First-principles data

We ran ωB97M-V/C-PCM//B3LYP-D4 on the aqueous cleavage of the Si-N bond of Si(NH2)2F-NH2 (a cluster model of silicon nitride) by HF2⁻ (3 further explicit waters, etchant at 1 mol/L, associative path) (remark: this method missed its lab check) and found that its Gibbs energy of the reactant complex relative to the separated reactants (25 °C) is 43.4 kJ/mol, its Gibbs energy of the first transition state relative to the separated reactants (Si-F forms, 25 °C) is 53.1 kJ/mol, its Gibbs energy of the first intermediate relative to the separated reactants (adduct, 25 °C) is -17.6 kJ/mol, its Gibbs energy of the second intermediate relative to the separated reactants (adduct, 25 °C) is -18.4 kJ/mol, its Gibbs energy of the second transition state relative to the separated reactants (Si-N breaks, 25 °C) is -1.0 kJ/mol and its Gibbs energy of the product complex relative to the separated reactants (25 °C) is -59.5 kJ/mol. When the band of the antisymmetric C-H stretch of CH3 bonded to N (the higher in wavenumber of 2 such; 3 modes per cell) at the reacting site after the step O-H* + Hf(NMe2)4 → O-Hf(NMe2)3* + HNMe2 on fully passivated Ge(100)-2×1 with one OH on each dimer atom along one side of the row and one H on each along the other (1.3 nm² cell) is calculated with r2SCAN+rVV10 (remark: the product may have lower forms), the harmonic wavenumber of the band's lowest mode is 3070 cm-1 and the harmonic wavenumber of the band's highest mode is 3080 cm-1. When 3C-SiC (F-43m) with B on 3.7% of the Si sites (1.8×10²¹ cm⁻³) (periodic array of neutral dopants, at the undoped r2SCAN lattice, no spin-orbit coupling) is calculated with HSE06 on r2SCAN geometries (remark: not checked against measurements), the Fermi level below the valence band edge (undoped host with as many holes in rigid bands) is 0.185 eV and the density of states at the Fermi level (undoped host with as many holes in rigid bands) is 1.3e+22 per eV per cm³. When gaseous HfBr2 (name: hafnium dibromide) is calculated with ωB97X-D3(BJ), the harmonic wavenumber (mode 1 of 4 in ascending order) is 15 cm-1, the harmonic wavenumber (mode 2 of 4 in ascending order) is 17 cm-1, the harmonic wavenumber (mode 3 of 4 in ascending order) is 230 cm-1 and the harmonic wavenumber (mode 4 of 4 in ascending order) is 288 cm-1. When an In atom (bonded to 5 O; 2.82 Å from the defect) at interstitial H (charge -1; as a hydroxyl; nearest metals Zn at 2.3 Å, In at 2.5 Å, In at 2.6 Å, In at 2.8 Å and In at 2.8 Å) in amorphous In-Zn mixed oxide with a molar In-to-Zn ratio of 1:1 is calculated with r2SCAN meta-GGA (remark: not checked against measurements; a learned potential made the glass; metals trap two of the electrons, and in HSE06 such forms are almost never as stable as charge +1; includes a lasting rearrangement of the glass; without the cell's charged background, about 0.2 eV higher per unit of positive charge; with the core hole its sign may differ), the initial-state In 1s binding-energy shift (relative to its element's mean in the defect-free film) is 0.33 eV and the initial-state In 1s binding-energy shift (relative to the same atom without the defect) is -0.33 eV. When the gas-phase dissociative electron attachment e⁻ + InMe(OH2) → In(OH2) + CH3⁻ is calculated with CCSD(T)//ωB97X-D3(BJ) (remark: not checked against measurements), the thermochemical threshold energy at 0 K is 2.26 eV. We ran transition-state theory on ωB97M(2)//PBE0-D3(BJ) on the gas-phase reaction AsI3 + NH3 → AsI2(NH2) + HI (remark: not checked against measurements; the saddle lies below the separated products; the barrier from the reactants' complex may be much higher) and found that its log10 of the rate per molecule in s⁻¹ under 100 Pa of the co-reactant (200 °C) is -3.4, its log10 of the rate per molecule in s⁻¹ under 100 Pa of the co-reactant (300 °C) is -2.3 and its log10 of the rate per molecule in s⁻¹ under 100 Pa of the co-reactant (400 °C) is -1.4. When an O atom (bonded to 2 In and 2 Ga at 1.84 to 2.33 Å) in non-crystalline InGaZnO$_4$ (defect-free, quenched sample 6) is calculated with HSE06 on r2SCAN geometries (remark: such values missed their lab check; a learned potential made the glass), the quadrupole coupling C_Q of ¹⁷O is -3.60 MHz. We ran LAK + defect scattering theory on Zr on the Si site (Zr$_{Si}$) in tetragonal dizirconium silicide (Zr$_2$Si) (space group I4/mcm) (remark: not checked against measurements) and found that its residual resistivity in the dilute limit (averaged over directions) is 81.0 μΩ cm per at.%. When the reaction HfCl4 → HfCl3* + Cl* at a full inhibitor layer of 3-hexyne (bound by hexyne → C6H9* + ½ H2; 3.0 per nm²), less one molecule per cell, on Pt (111), bare (1.67 nm² cell, gas at 10 Pa) is calculated with transition-state theory on r2SCAN+rVV10 (remark: not checked against measurements; the product can fall back, so it assumes a further step that takes 1 s; with estimated vibrations), the log10 of the net rate per site in s⁻¹, ignoring competing reactions (150 °C) is -4.0, the log10 of the net rate per site in s⁻¹, ignoring competing reactions (250 °C) is -3.1 and the log10 of the net rate per site in s⁻¹, ignoring competing reactions (350 °C) is -3.8. We ran scalar-relativistic Hartree-Fock on an isolated pair of neutral S and Se atoms (lowest electronic state found, relative to the separate atoms) (remark: not checked against measurements) and found that its interaction energy (1.8 Å apart) is -0.815 eV and its interaction energy (2 Å apart) is -1.715 eV. We ran optB88-vdW//rev-vdW-DF2 on OH adlayer on the Si-terminated CoSi$_2$ (111) facet (1.12 nm² cell) (remark: not checked against measurements; the surface itself rearranges; lies above a mixture of thinner and denser layers in rev-vdW-DF2; the thin slab's top layer has slid) and found that its mean formation energy per adsorbate (5.4 per nm², against H2O(g) and H2(g)) is -0.96 eV, its mean formation energy per adsorbate (8.1 per nm², against H2O(g) and H2(g)) is -1.08 eV and its mean formation energy per adsorbate (9.9 per nm², against H2O(g) and H2(g)) is -1.03 eV. When the gas-phase dissociative electron attachment e⁻ + Ta(NMe2)4 → Ta(NMe2)3⁻ + NMe2 is calculated with ωB97M-V//ωB97X-D3(BJ) (remark: not checked against measurements), the thermochemical threshold energy at 0 K is 3.77 eV. We ran harmonic transition-state theory on RPBE//rev-vdW-DF2 on CH$_2$NC* dissociation into CH$_2$* and CN* on the Al/Ir-terminated IrAl(110) surface and found that its log10 of the forward rate constant in s⁻¹ (200 °C) is 9.5, its log10 of the forward rate constant in s⁻¹ (300 °C) is 10.2, its log10 of the forward rate constant in s⁻¹ (400 °C) is 10.7 and its log10 of the backward rate constant in s⁻¹ (300 °C, per site at unit coverages) is 9.8. We ran ωB97M-V//ωB97X-D3(BJ) on gaseous IrCp(CO)(SMe2) (name: carbonyl(cyclopentadienyl)(dimethyl sulfide)iridium) (remark: not checked against measurements; the ion is at best metastable; a dipole-bound anion wouldn't show in this basis) and found that its adiabatic electron affinity (the anion is in loosely held pieces) is -0.16 eV. We ran rev-vdW-DF2 on the reaction RuO3* → RuO2* + O* on Ru(0001) precovered with 3.9 C per nm² (1.02 nm² cell) (remark: this method missed its lab check on clean surfaces' barriers; the layer rearranges into a higher form than its reference, and a lower one may exist; an adsorbed state may be short-lived; the search may have missed a lower arrangement of the layer) and found that its activation barrier from the adsorbed reactant is 0.11 eV. When the product complex for the gas-phase ligand-exchange reaction TaBr$_5$ + AlI$_3$ → TaBr$_4$I + AlBrI$_2$ (singlet) is calculated with r2SCAN-D4//ωB97X-D3(BJ) (remark: not checked against measurements), the enthalpy at 298 K relative to the separated reactants is -73.8 kJ/mol. When a freestanding ZrO$_2$ membrane with (010) faces and 6 cation layers, derived from the polar oIII polymorph (Pca2_1) (polar axis c, with 2 × (O added as a peroxide) on each face per 27 Å² cell) is calculated with r2SCAN+rVV10 (remark: not checked against measurements), the change from the bulk in the spacing between cation layers 1 and 2 (counted from the surface, mean of both faces) is 0.3 %, the change from the bulk in the spacing between cation layers 2 and 3 (counted from the surface, mean of both faces) is 0.0 % and the change from the bulk in the spacing between cation layers 3 and 4 (counted from the surface, mean of both faces) is -0.1 %. We ran r2SCAN+rVV10 on the reaction MoCl5 → MoCl4* + Cl* at a full inhibitor layer of acetic acid (bound by AcOH → C2H3O2* + ½ H2; 6.7 per nm²), less one molecule per cell, on Cu (111), bare (1.48 nm² cell) (remark: the inhibitors move aside, over an unknown barrier) and found that its reacting Mo-Cl distance at the transition state is 3.12 Å and its reacting Cl-Cu distance at the transition state is 2.44 Å. When Si on Hf's site next to a vacancy of O in HfSiO4 (space group I41/amd) (charge +2, Cs symmetry) is calculated with RPBE at r2SCAN's lattice, the mean distance from Si to 6 O neighbours (for the defect's Si, 96-site cell) is 1.876 Å. When a two-atom system of uncharged Be and Fe in free space (lowest electronic state found, relative to the separate atoms) is calculated with scalar-relativistic LDA (remark: not checked against measurements), the interaction energy (0.8 Å apart) is 41.34 eV, the interaction energy (0.9 Å apart) is 23.62 eV, the interaction energy (1 Å apart) is 13.61 eV, the interaction energy (1.1 Å apart) is 8.031 eV, the interaction energy (1.2 Å apart) is 4.287 eV and the interaction energy (1.3 Å apart) is 1.810 eV. We ran r2SCAN+rVV10 on rock salt Al0.67Sc0.33N with La on 4.17% of the cation sites (stress-free, one quasi-random Al30Sc16La2N48 cell) (remark: not checked against measurements) and found that its lattice constant a is 4.287 Å. When an O atom (bonded to 1 In and 2 Ga at 1.82 to 2.12 Å) in amorphous In-Ga mixed oxide with a molar In-to-Ga ratio of 1:2 (defect-free, quenched sample 2) is calculated with r2SCAN with semicore states (remark: such values missed their lab check; a learned potential made the glass), the quadrupole coupling C_Q of ¹⁷O is 5.10 MHz. We ran PBEsol ΔSCF on r2SCAN+rVV10 geometries on a surface Ti atom (bonded to 5 N, and to N of the adsorbate; 0.1 Å below the adsorbate-free surface's top heavy atom; one of 2 alike) beside intact adsorbed SiH(NMe2)3 on bare, unpassivated (100) TiN (coverage 0.86 per nm²) (remark: its lab check passed, but had no case like this) and found that its core-level Ti 2p3/2 binding-energy shift (relative to the substrate's own line) is -0.01 eV.